Calculated properties

compound & space group & case & functional & remark & result \\
\hline
In-Ga-Zn oxide (amorphous, 3:1:2 metal atomic ratio) & - & interstitial H (charge -1) & r2SCAN meta-GGA & not checked against measurements; a learned potential made the glass; without the cell's charged background, about 0.2 eV higher per unit of positive charge; with the core hole its sign may differ; some sites aren't minima in HSE06; some sites include a lasting rearrangement of the glass; most sites probably have a lower form & O 1s core-level shift ΔEB in the initial-state approximation, averaged over all O within 4 Å of the defect and referenced to those atoms without the defect (mean value for 28 sites) -0.10 eV; O 1s core-level shift ΔEB in the initial-state approximation, averaged over all O within 4 Å of the defect and referenced to those atoms without the defect (lowest value among 28 sites) -0.26 eV; initial-state O 1s BE shift (avg. over O within 4 Å of the defect vs. same atoms without it, max. of 28 sites) 0.01 eV \\
wurtzite ZnO doped with Sc (12.5% of cation sites), charge-compensated by cation vacancies (6.25% of cation sites) & - & 0 GPa, Zn₃₉Sc₆O₄₈ quasirandom supercell, single configuration & r2SCAN meta-GGA & not checked against measurements & longitudinal bulk acoustic wave velocity along the c axis, open circuit 5.76 km/s \\
elementary step CH₃O* → HCHO* + H* on D0₂₃-type ZrAl₃(110) with Al termination & - & - & optB88-vdW//rev-vdW-DF2 & not checked against measurements & reaction energy for separately adsorbed reactants and products 0.82 eV \\
amorphous AlN & - & reaction Al-N + CH3OH → Al-OCH3 + H-N of one molecule with one Al-N bond, at one 1.9 Å bond picked for a low transition state, with the attacked Al bonded to 4 N, and the leaving N to 5 Al at angles of 85°, 96°, 104° and 133° to the bond & rev-vdW-DF2 on r2SCAN+rVV10 geometries & the same calculation in r2SCAN+rVV10 missed its lab check on reaction energies; a learned potential made the glass; other bonds change too; the search is unsure in glasses with a metal; the attacked bond doesn't fully break & reaction energy relative to the gas-phase molecule and the pristine glass (negative = exothermic) 2.68 eV \\
α-Al2O3 & R-3c & Ga on Al's site next to Ga on Al's site, charge -1, spin 1/2, about C1 symmetry, nucleus: Al with 6 O at 1.80 to 1.99 Å, 3.72 Å from the atom with the most spin & PBEsol on HSE06 geometries & this charge is never the stable one & ²⁷Al quadrupolar coupling constant -4.75 MHz; site spin magnetisation (Voronoi-cell integration) 0.004 electrons \\
Si substituting for Se in free-standing monolayer 1T-HfSe₂ & - & - & HSE06 hybrid DFT & a charge is only barely stable; such values missed their lab check & trap level Et − Ev (2+/1+) 0.67 eV; trap depth Ec − Et (2+/1+) 0.69 eV; ε(+2/+1) − E_vac -5.46 eV; trap level Et − Ev (1+/0) 0.78 eV; trap depth Ec − Et (1+/0) 0.58 eV; ε(+1/0) − E_vac -5.35 eV \\
initially bare GaAs(110), after adsorbing 6.7 HCl per nm² & - & 1.35 nm² cell & r2SCAN+rVV10 & a rebuilt layer, which a real surface needn't reach & mean net atomic charge (Bader) of added H with 1 As neighbours -0.16 e; average H-As distance for added H with 1 bonded As neighbors 1.500 Å \\
B in-diffusion at the Si-terminated (021) surface of C49-TiSi₂ & - & axes a < c < b, 1.2 B atoms/nm², from its most stable site on the surface to that up to 2.37 Å deep & rev-vdW-DF2 & not checked against measurements; the real surface would probably be partly covered by its own adatoms; the saddle leads to a state with a displaced host atom & zero-point-exclusive overall barrier height 1.43 eV; shift in activation energy due to zero-point vibrations -0.04 eV; rate prefactor ν at 300 °C 7.5e+12 s⁻¹ \\
bixbyite Sc₂O₃ & - & point defect K_Sc, at the 8a Wyckoff position with 6 O nearest neighbours, average distance 2.12 Å & HSE06 hybrid DFT & a charge may not be stable; the host's gap may be too narrow & trap level Et − Ev (1-/2-) 1.10 eV; trap depth Ec − Et (1-/2-) 4.61 eV \\
monoclinic ZrO₂ & P2₁/c & (La_Zr + Al_Zr) complex, in the q = -2 charge state & r2SCAN meta-GGA & such values missed their lab check & initial-state shift in O 1s core-electron binding energy (ΔCEBE) from its perfect-crystal value, for a single atom 1.0 Å from the defect center -1.08 eV; initial-state shift in O 1s core-electron binding energy (ΔCEBE) from its perfect-crystal value, for a single atom 2.0 Å from the defect center -0.40 eV; initial-state shift in O 1s core-electron binding energy (ΔCEBE) from its perfect-crystal value, for a single atom 2.3 Å from the defect center -0.52 eV; initial-state shift in O 1s core-electron binding energy (ΔCEBE) from its perfect-crystal value, for a single atom 2.6 Å from the defect center -0.44 eV; initial-state shift in O 1s core-electron binding energy (ΔCEBE) from its perfect-crystal value, for a single atom 3.1 Å from the defect center -0.61 eV; initial-state shift in O 1s core-electron binding energy (ΔCEBE) from its perfect-crystal value, for a single atom 3.2 Å from the defect center -0.38 eV \\
hydroxylated α-cristobalite SiO₂(101) (single silanols, 4.9 OH/nm²) & - & C atom (bonded to H, 2 C and Sc; C-C 1.41 Å, C-Sc 2.49 Å; one of 10 alike) of intact adsorbed ScCp3, adsorption density 0.61 nm⁻² & HSE06 ΔSCF on r2SCAN+rVV10 geometries & not checked against measurements; partly dissociated, with a bond stretched by over 18% & core-level C 1s binding-energy shift (relative to C bonded to H, 2 C and Sc in gaseous ScCp3) -0.28 eV \\
the reaction Ni(CH2CHCH2)(Cp)* → Ni(CH2CHCH)(Cp)* + H* on Si-terminated NiSi2(111) precovered with 5.2 I per nm² & - & 1.15 nm² cell & RPBE//rev-vdW-DF2 & the barrier may be too high, as the path starts above the reactants' lowest state; the barrier may be too low, as DFT didn't follow the whole path; any barrier to entering the layer is left out & Ea,app (from the gas-phase reactant) 1.90 eV \\
Ge & Fd3̄m & periodically ordered alloy containing 1 Ga_Ge per 16 Ge lattice sites, neutral Ge₁₅Ga supercell, space group R3m & r2SCAN meta-GGA & good to about 1 Å³ & solute-induced change in volume ΔV per atom of gallium, referenced to the pure matrix 0.8 Å^3 \\
hydroxylated bixbyite Y2O3(111), with 3.1 bridging OH per nm² & - & band of the rock of CH3 bonded to Si (mixed with the antisymmetric Si-C stretch of CH3 bonded to Si; the 2nd highest in wavenumber of 3 such; 2 modes per cell) at the reacting site after the step O-H* + SiMe3(NMe2) → O-SiMe3* + HNMe2, 1.9 nm² cell & DFT (PBEsol) & such values missed their lab check in r2SCAN+rVV10; the product may have lower forms & intensity-weighted mean harmonic frequency 718 cm^-1 \\
interstitial Ti in a-SiN:H with 20 at.% H & - & charge state +4, EF at midgap, averaged over the lowest-energy site of each cell & DD-PBE0 on r2SCAN geometries & not checked against measurements; the glass is a bond-switching model & dissolution energy with respect to a free Ti atom 0.32 eV \\
zinc-blende InP & F-43m & N on P's site next to a vacancy of P, charge +1, C1 symmetry, local vibrational mode: the 2nd highest of 3 & RPBE at r2SCAN's lattice & the structure may be metastable in r2SCAN & ω_harm (64-site cell, 1 k-point) 421 cm^-1 \\
a rearranged form of bare β-Ga2O3(010), after adsorbing 15.3 HCl per nm² & - & 1.37 nm² cell & r2SCAN+rVV10 & a rebuilt layer, which a real surface needn't reach & pre-modification mean Bader charge, lifted surface O bonded to 3 added H -1.21 e \\
wurtzite GaN co-doped with Be (4.17% of cation sites) and Hf (4.17% of cation sites) & - & 0 GPa, Ga₄₄Be₂Hf₂N₄₈ quasirandom supercell, single configuration & DFT-LDA & not checked against measurements & k_t² 1.9 % \\
OsAl & Pm3̄m & vacancy-mediated Ru diffusion, substitutional on the Os site, paired with an Os vacancy, chemical potentials limited by the elemental phases or spontaneous vacancy formation, competing compounds neglected & r2SCAN meta-GGA & this method missed its lab check; an upper bound; diffusion in real samples may be far faster & Ea for diffusion, equilibrium cv, Os-rich 4.25 eV; Ea for diffusion, equilibrium cv, Al-rich 3.37 eV \\
amorphous In-Ga-Zn oxide (In:Ga:Zn = 10:1:1) & - & H atom (of a hydroxyl; nearest O at 0.988 and 1.79 Å; its O has Zn at 1.99 Å (which has 5 O), In at 2.25 Å (6 O), In at 2.33 Å (5 O)) at interstitial H (charge +1; as a hydroxyl; nearest metals Zn at 2.5 Å, In at 2.8 Å, In at 2.9 Å, In at 2.9 Å and In at 3.0 Å) & LAK on r2SCAN geometries & such values missed their lab check, which had only other elements; a learned potential made the glass & C_Q(²H) 0.223 MHz; quadrupolar asymmetry 0.04 \\
indium zinc oxide (amorphous, 1 In per 2 Zn) & - & Zn atom (bonded to 4 O; 3.57 Å from the defect) at an O vacancy holding two H (charge 0; as two H on metals; the missing O was bonded to 1 In and 3 Zn; nearest metals Zn at 1.8 Å, In at 1.8 Å, Zn at 2.2 Å, Zn at 2.7 Å and In at 3.2 Å) & HSE06 on r2SCAN geometries & such values missed their lab check; a learned potential made the glass & ⁶⁷Zn NMR quadrupolar coupling parameter C_Q 27.3 MHz \\
amorphous In-Zn oxide (In:Zn = 5:1) & - & In atom (bonded to 5 O at 2.05 to 2.38 Å), defect-free, quenched sample 7 & LAK on r2SCAN geometries & such values missed their lab check, which had only other elements; a learned potential made the glass & ¹¹⁵In quadrupolar coupling constant C_Q -206 MHz \\
near-interfacial V_O in an amorphous La₂O₃/HfO₂ bilayer, both layers amorphous & - & 0.5 Å into the amorphous La2O3 from interface 1, total charge +2, reaction: among the atoms of H in the O vacancy + H on a nearby anion, a step that breaks La-O, La-O, La-O, La-O, La-H, Hf-O, Hf-H and O-H and forms La-H, La-O, La-O, La-O, La-H, La-H, O-H, Hf-O and Hf-H & r2SCAN meta-GGA & one path at one site in one model; may include a change elsewhere in the stack; the reactants have a lower arrangement; not checked against measurements & energy change of the reaction (products minus reactants) -0.14 eV \\
an O vacancy with 2 N in place of 2 O beside it near the interface of amorphous SiO2 on amorphous InGaZnO4 (model 2) & - & 0.5 Å into the amorphous InGaZnO4 from interface 2 & HSE06 hybrid DFT & one site in one model; involves a charge at which two N have bonded as N2 or its anion; the defect moves or rebonds away from this site; a nearby site is lower; a lower state of another sort isn't counted; includes a wider rearrangement of the stack; an unsure charge correction; this method missed its lab check & thermodynamic transition level ε(+5/+3) relative to the valence band maximum of amorphous InGaZnO₄ 1.49 eV \\